Calculated properties

| Formula | Space group | Case | Functional | Remark | Result |
|---|---|---|---|---|---|
| gas-phase reaction TaF → Ta + F | - | - | ωB97M(2)//PBE0-D3(BJ) | spin-orbit coupling is treated only roughly | bond dissociation enthalpy at 298 K 561.8 kJ/mol |
| slab model of the orthorhombic Pca21 ZrO₂ (011) surface (free-standing, 8 cation layers) | - | P ∥ c, 1×2 cell, 1 O²⁻ moved (P− face → P+ face) per 76 Å² | r2SCAN+rVV10 | not checked against measurements | mean cation Bader charge in cation layer 1 (counted from the polarization's positive face) 2.59 e; mean cation Bader charge in cation layer 2 (counted from the polarization's positive face) 2.66 e; mean cation Bader charge in cation layer 3 (counted from the polarization's positive face) 2.68 e; mean cation Bader charge in cation layer 4 (counted from the polarization's positive face) 2.68 e; mean cation Bader charge in cation layer 5 (counted from the polarization's positive face) 2.68 e; mean cation Bader charge in cation layer 6 (counted from the polarization's positive face) 2.67 e |
| AlN | No. 186 | ordered substitutional alloy with As occupying 1/8 of the N sites, wurtzite, charge-neutral Al₈N₇As supercell, space group P3m1, uniaxial tension along [0001], other stress components relaxed | r²SCAN | - | volume change (at 11.2% tensile strain) 7.9 %; volume change (at 11.9% tensile strain) 8.5 % |
| gas-phase EI fragmentation pathway MoF₄ + e⁻ → MoF₃ + F⁺ + 2e⁻ | - | - | ωB97M-V//ωB97X-D3(BJ) | not checked against measurements | thermochemical threshold energy at 0 K 21.92 eV |
| α-cristobalite SiO2(101) with 4.9 single silanols per nm² | - | C atom (in CH3O3S; bonded to 3 H and S) of the adsorbed product of the step OH* + MeSO3H → O3SMe* + H2O, coverage 0.61 per nm² | HSE06 ΔSCF on r2SCAN+rVV10 geometries | not checked against measurements; the product may have lower forms | core-level C 1s binding-energy shift (relative to C bonded to 3 H and S in gaseous MeSO3H) -0.35 eV |
| an interstitial O2 molecule in amorphous In-Ga-Zn oxide (In:Ga:Zn = 3:1:2) | - | at a site beside a void where it rests at charge 0 as a triplet O2 molecule, with O bonded to Zn at 2.45 Å, and O bonded to no metal | DD-PBE0 | a learned potential made the glass; not checked against measurements, and a related check on crystals missed; one site in one model; includes a lasting rearrangement of the glass | transition level below conduction band (0/-1) 0.57 eV; transition level below conduction band (-1/-2) 0.63 eV |
| the reaction C2H2* → 2 CH* on Si-terminated IrSi(011) (axes b < a < c) | - | - | RPBE//rev-vdW-DF2 | a much lower path may exist | activation barrier from the adsorbed reactant 2.28 eV; energy of the transition state relative to the gas-phase reactant 0.71 eV |
| hydrogenated amorphous silicon carbonitride (a-SiCN:H, 39 at.% H, Si₃₆N₂₂C₂₈H₅₄ cell) | - | one CO molecule, one cell's bottleneck, 13 Si/10 C/3 N ring, center 1.81 Å from nearest pristine-glass atom, min. contact 2.27 Å (O–H) | r2SCAN on r2SCAN+rVV10 geometries | not checked against measurements; the glass is a bond-switching model; for the intact gas, which may also react with the glass | barrier to permeation (highest point of the easiest path through the glass, relative to the free gas) 0.63 eV; barrier to diffusion (highest point of the easiest path through the glass, relative to the lowest site) 0.72 eV |
| gas-phase DEA reaction InFCl + e⁻ → InF + Cl⁻ | - | - | B2GP-PLYP-D3(BJ)//ωB97X-D3(BJ) | not checked against measurements | thermochemical threshold energy at 0 K -1.88 eV |
| polar orthorhombic (Pca21) HfO2 with Ce on 18.8% of the cation sites | - | stress-free, one quasi-random Hf26Ce6O64 cell, single domain, axis 1 the long one and 3 along the polarization as counted from fluorite | r²SCAN | not checked against measurements | elastic constant C11 337 GPa; elastic constant C22 392 GPa; elastic constant C33 385 GPa; elastic constant C23 140 GPa; elastic constant C13 113 GPa; elastic constant C12 142 GPa |
| amorphous InGaZnO₄ | - | O atom (bonded to 2 In, 1 Ga and 1 Zn; 3.74 Å from the defect) at an O vacancy (charge +2; the missing O was bonded to 1 In, 1 Ga and 1 Zn; nearest metals In at 2.1 Å, Ga at 2.3 Å, Zn at 2.4 Å, In at 3.0 Å and In at 3.4 Å) | LAK on r2SCAN geometries | such values missed their lab check; a learned potential made the glass | quadrupole coupling C_Q of ¹⁷O -2.17 MHz |
| WC | No. 187 | brittle cleavage parallel to the (112̄0) crystallographic plane, WC-type, cleaved between atomic planes spaced 1.46 Å apart, both surfaces W/C-terminated | r²SCAN | r2SCAN probably overstates the clean faces' magnetism | traction (at a rigid opening of 0.15 Å) 38.7 GPa; traction (at a rigid opening of 0.3 Å) 60.1 GPa; traction (at a rigid opening of 0.45 Å) 69.4 GPa; traction (at a rigid opening of 0.55 Å) 70.8 GPa; traction (at a rigid opening of 0.6 Å) 70.4 GPa; traction (at a rigid opening of 0.8 Å) 64.0 GPa |
| gaseous SnMe2(NH2) | - | name: amidodimethyltin | ωB97M-V//ωB97X-D3(BJ) | - | change in the cation's energy on relaxing from the neutral's geometry -0.98 eV; change in the anion's energy on relaxing from the neutral's geometry -0.61 eV |
| symmetric Σ13(320)[001] tilt boundary in an fcc copper bicrystal | - | - | r²SCAN | - | shortest Cu-Cu distance 2.27 Å |
| gas-phase reaction MoCl5(NiPr2) → MoCl5 + NiPr2 | - | - | PBE0-D3(BJ) | not checked against measurements | bond dissociation enthalpy at 298 K 100.9 kJ/mol; reaction entropy at 298 K and 1 bar 208 J/(mol K) |
| free-standing monolayer arsenene (buckled honeycomb) | - | - | r2SCAN+rVV10 | such values missed their lab check | valence band maximum relative to the vacuum level -5.67 eV |
| amorphous multicomponent oxide with In, Ga and Zn cations in a mole ratio of 5:1:3 | - | Zn atom (bonded to 4 O at 1.91 to 1.99 Å), defect-free, melt-quenched sample 1 | HSE06 on r2SCAN geometries | such values missed their lab check; a learned potential made the glass | quadrupole coupling C_Q of ⁶⁷Zn -14.9 MHz |
| wurtzite CdS | - | point defect P(Cd) | r2SCAN+rVV10 with HSE06 band edges | an unsure finite-size correction; such peaks were too low in GaN | emission peak if radiative (electron capture at charge +3) 0.61 eV |
| Si(111), with one H on each top Si atom | - | etch step (*Si)SiBr3 + HCl(g) → *SiH + SiBr3Cl(g) (HCl breaking the last Si-Si back bond), 1.15 nm² cell | RPBE//r2SCAN+rVV10 | not checked against measurements | adsorption energy before reaction (negative if bound) 0.04 eV; reaction energy (from the separated reactants to the separated products) -1.01 eV; reaction energy (from the separated reactants to the adsorbed products, before desorption) -0.92 eV; desorption energy of the gaseous product -0.10 eV |
| gas-phase reaction ZnCl(StBu) → ZnCl(SH) + Me2C=CH2 | - | - | ωB97M(2)//PBE0-D3(BJ) | not checked against measurements | activation enthalpy at 298 K (one step) 229.5 kJ/mol |
| gas-phase protolysis Pt(MeCp)(CH3)3 + HCl → Pt(MeCp)(CH3)2Cl + CH4 | - | - | transition-state theory with Eckart tunneling on PBE0-D3(BJ)//ωB97X-D3(BJ) | the same calculation in ωB97M-V missed its lab check on rates | log10 of the rate constant in cm³ molecule⁻¹ s⁻¹ (100 °C, high-pressure limit) -29.1; log10 of the rate constant in cm³ molecule⁻¹ s⁻¹ (200 °C, high-pressure limit) -25.8; log10 of the rate constant in cm³ molecule⁻¹ s⁻¹ (300 °C, high-pressure limit) -23.7; log10 of the rate constant in cm³ molecule⁻¹ s⁻¹ (400 °C, high-pressure limit) -22.1 |
| bare (110)-oriented tungsten surface | - | Cl atom (bonded to Mo) of intact adsorbed MoO2Cl2, at a coverage of 0.88/nm² | RPBE ΔSCF on r2SCAN+rVV10 geometries | its lab check passed, but had no case like this; partly dissociated, with a bond stretched by over 18%; at best metastable, as a reacted form is lower | core-level Cl 2p3/2 binding energy (from the Fermi level, calibrated to one measured line) 197.88 eV |
| Mo (110), bare | - | reaction [C4H9S]* + TaCl5 → Cl* + [C4H9S]TaCl4* at a full inhibitor layer of butanethiol (bound by BuSH → C4H9S* + ½ H2; 5.9 per nm²), less one molecule per cell,, in-plane cell area 1.54 nm² | r2SCAN+rVV10 | not checked against measurements; other bonds change too | reaction energy (from the separated reactants to the adsorbed products) -2.01 eV |
| gaseous FeO(OH) | - | name: hydroxooxoiron | ωB97X-D3(BJ) | a ground state's spin is unsure | harmonic wavenumber (mode 1 of 6 in ascending order) 35 cm-1; harmonic wavenumber (mode 2 of 6 in ascending order) 48 cm-1; harmonic wavenumber (mode 3 of 6 in ascending order) 429 cm-1; harmonic wavenumber (mode 4 of 6 in ascending order) 686 cm-1; harmonic wavenumber (mode 5 of 6 in ascending order) 934 cm-1; harmonic wavenumber (mode 6 of 6 in ascending order) 3979 cm-1 |
| lanthanum-doped zinc blende Al₀.₇₅Sc₀.₂₅N, 8.33 at.% on the cation sublattice | - | no applied stress, one SQS realization with cell contents Al₃₂Sc₁₂La₄N₄₈ | LDA | not checked against measurements | lattice constant a 4.546 Å |
| bare tetragonal SrTiO3(001), TiO2-ended | - | etch step *OH + *OH → *O + H2O(g) (H2O forming from OH and a neighbouring OH; once the site has reacted with 2 HF), 1.21 nm² cell | ωB97M-V//r2SCAN+rVV10 | not checked against measurements; the initial surface may have a lower form | activation barrier 1.02 eV; reverse barrier (from the adsorbed products) 0.17 eV; overall barrier (largest rise from any state to a later one, desorption included) 1.38 eV |
| amorphous In-Ga-Zn oxide (In:Ga:Zn = 1:3:2) | - | O atom (neighbours Ga at 1.90 Å (which has 3 O), Ga at 1.91 Å (4 O), Ga at 1.97 Å (4 O); 2.18 Å from the defect) at an O vacancy (charge +1; the missing O was bonded to 3 Ga; nearest metals Ga at 1.9 Å, Ga at 1.9 Å, Ga at 2.1 Å, Ga at 3.5 Å and Ga at 3.6 Å) | HSE06 on r2SCAN geometries | a learned potential made the glass; this form is never the stable one in HSE06 | net s spin on the atom (in its PAW sphere) 0.010 electrons; net p spin on the atom (in its PAW sphere) 0.045 electrons |
| gas-phase reaction [Hf(nPr)4]2 → 2 Hf(nPr)4 | - | - | PBE0-D3(BJ) | not checked against measurements | dissociation enthalpy at 298 K 51.9 kJ/mol; reaction entropy at 298 K and 1 bar 245 J/(mol K) |
| perovskite SrZrO3 | - | (110) film at 0% biaxial strain, space group P-1, pseudocubic axes a ≤ b | PBEsol | not checked against measurements | lattice constant a 4.083 Å; lattice constant b 4.094 Å; lattice constant c 4.089 Å; volume per formula unit 68.36 Å³; mean bond angle at the anions that join octahedra 155.1 degrees; largest deviation of a cell angle from 90° 0.3 degrees |
| amorphous multicomponent oxide with In, Ga and Zn cations in a mole ratio of 4:2:3 | - | In atom (bonded to 5 O; 3.21 Å from the defect) at an O vacancy holding one H (charge +1; as H on metal; the missing O was bonded to 1 In, 1 Ga and 1 Zn; nearest metals Ga at 2.0 Å, Zn at 2.0 Å, In at 2.2 Å, In at 3.2 Å and In at 3.3 Å) | LAK on r2SCAN geometries | such values missed their lab check, which had only other elements; a learned potential made the glass; includes a lasting rearrangement of the glass | quadrupole coupling C_Q of ¹¹⁵In -151 MHz |
| reaction Al(C2H5)* → Al* + C2H5* on Al-terminated Al3Ta(110) | - | - | rev-vdW-DF2 | this method puts whole depositions too far uphill | reaction energy (each species adsorbed separately) -0.09 eV |
| Ba-substituted perovskite SrZrO₃ (6 Ba on Sr sites per 8 formula units) | - | constant-strain, single-domain values at 0 K for one stress-free quasirandom P21/m structure, pseudocubic axes ordered a ≤ b ≤ c | r2SCAN+rVV10 with PBEsol's Born charges and ε∞ | this method missed its lab check; its symmetry isn't settled | mean static permittivity 46.3; static permittivity along a 48.7; static permittivity along b 49.0; static permittivity along c 41.1 |